## cubic magnesium oxide [Fm3̄m, cubic], nearest-neighbor Ga_Mg–Hᵢ pair, charge -1, spin 1/2, about C3v symmetry, nucleus: Mg with 6 O at 1.94 to 2.13 Å, 4.21 Å from the atom with the most spin, mean of 3 alike
DFT-HSE06 results
remark: this charge is never the stable one; the isotropic part lacks core polarization
isotropic ²⁵Mg hyperfine coupling a: -2.75 MHz
axial ²⁵Mg hyperfine coupling b (A∥ = a + 2b): -0.15 MHz

## 2H-aluminum nitride, nearest-neighbor C_N–Mg_Al pair, charge 0, spin 1, about Cs symmetry, nucleus: Mg with 3 N at 1.99 Å and 1 C at 2.24 Å, part of the defect, 2.24 Å from the atom with the most spin
PBEsol on HSE06 geometries results
remark: the ground state is unsure; the isotropic part lacks core polarization
isotropic ²⁵Mg hyperfine coupling a: -0.12 MHz
axial ²⁵Mg hyperfine coupling b (A∥ = a + 2b): -1.39 MHz